At the G0W0@ωB97X-D3(BJ)//ωB97X-D3(BJ) level, gaseous Mo(O)H2 (name: dihydridooxomolybdenum) (remark: not checked against measurements) shows a BE of occupied level 7 (levels counted from the highest, degeneracies grouped) of 14.1 eV, a BE of occupied level 8 (levels counted from the highest, degeneracies grouped) of 14.2 eV and a BE of occupied level 9 (levels counted from the highest, degeneracies grouped) of 28.6 eV.